DFT results

## MnHf₅Sb₂ [I4/mcm]
r2SCAN results
calculated energy band gap: 0.00 eV

## WVZr [Imma]
r2SCAN+rVV10, with faces that a learned potential relaxed and DFT didn't results
nanoparticle formation energy ΔE_f at a size of 5 nm, using slab models relaxed only with a machine-learned interatomic potential: 0.327 eV atom⁻¹

## elpasolite Cs2NaScF6 [Fm-3m], (111) surface
band alignment (HSE06, as a correction to r2SCAN+rVV10) results
remark: about 1.7 eV less on a face of like energy
HER driving force of conduction-band electrons at pH 7 from HSE06: 5.47 eV

## Ge2SiSe6 [I-42d]
HSE06 results
calculated minimum direct band gap: 2.64 eV
calculated SOC-corrected band gap: 2.46 eV

## ZnCd₂Te₂Se [Imm2]
r2SCAN+rVV10 results
crystallographic density D_x: 5.74 g cm⁻³
energy relative to the most stable decomposition products: 44 meV/atom
cohesive energy E_c: 2.59 eV atom⁻¹

## AlCuTi [Imma]
PBEsol results
V/N: 14.2 Å³ per atom

## AuBaSb [P6₃/mmc]
RPBE results
DFT-RPBE CO adsorption energy: -0.20 eV

## PdMnTe₄ [C2/m]
r2SCAN+rVV10 results
E_exf (no vdW term): 11.9 meV/Å²

## In5As3Se3 [Cm], (110) surface
r2SCAN+rVV10 results
remark: may be polar
surface formation energy: 0.70 J m-2

## Cu₂CaO₄ [I4₁/a], metal: Li, role: cathode
r2SCAN results
average potential for lithium uptake down to 1.5 V: 2.29 V
lithium storage capacity with a lower cutoff voltage of 1.5 V: 696 mAh/g
volumetric change when discharged against lithium to a 1.5 V cut-off: 60 %

## Nb₅N₆ [P6₃/mcm], Cᵢ center
r2SCAN results
net spin moment change of the simulation cell after inserting one carbon atom: 0.00 μ_B

## AuCa₃ [Pnma]
r2SCAN results
net magnetic moment μ: 0.00 μB per atom

## Y2Bi2O [C2/m], (201) surface
r2SCAN+rVV10 results
E_vac − E_F: 4.15 eV

## Ca₂BaI₆(2-1-12) surface [P-31m]
r2SCAN results
surface formation energy: 0.20 J m-2

## A15 AlMo₃ [Pm-3n]
r2SCAN results
enthalpy of formation: -0.26 eV atom⁻¹

## Be₃ZnTe₄ [I-42m]
r2SCAN+rVV10 results
V/N: 23.8 Å³ per atom

## Zr₈MnGe₇O₃₂ [C2]
HSE06 results
remark: the magnetic order is undecided
maximum local moment m_max: 2.48 μ_B
J_s: 0.07 T

## Zn₃Nb₃N [Fd-3m], element: N
r2SCAN, harmonic results
min ω_opt(Γ) (r2SCAN, < 0 if imaginary): 93 cm⁻¹
highest Γ-point phonon frequency without LO-TO splitting (r2SCAN): 572 cm⁻¹
DFT (r2SCAN) frequency of the lowest-lying period-doubling lattice mode (imaginary taken as negative): 80 cm⁻¹
most negative vibrational frequency with the r2SCAN meta-GGA (0 if all frequencies are real): 0 cm⁻¹
highest phonon frequency calculated with r2SCAN: 572 cm⁻¹
phonon DOS centroid (r2SCAN): 225 cm⁻¹

## Sc6SeS5 [C2/m]
r2SCAN+rVV10 results
V/N: 18.0 Å³ per atom

## Bi₄In₄Ba₃(121) surface [Immm]
r2SCAN+rVV10 results
E_vac − E_F: 3.72 eV

## Er2ZnS4 [Fd-3m]
r2SCAN+rVV10 results
V/N: 22.7 Å³ per atom

## In2Si2O7 [C2/m], carriers: electrons
HSE06 results
m_e* (HSE06, lightest direction): 0.37 m_e
HSE06 electron effective mass along the heaviest direction: 0.43 m_e
assured electron density-of-states effective mass (HSE06): 0.38 m_e
HSE06 Fermi surface complexity factor for electrons: 1
assured n-type complexity factor calculated with the HSE06 hybrid functional: 1
HSE06 minimum same-k energy spacing from the lowest conduction band to the next near the conduction band minimum (up to 5 eV): 3.52 eV

## Pt₄La₄Sr [I4/m]
r2SCAN results
enthalpy of formation: -1.11 eV atom⁻¹

## Hf2MnIr [Fm-3m]
r2SCAN results
enthalpy of formation: -0.61 eV atom⁻¹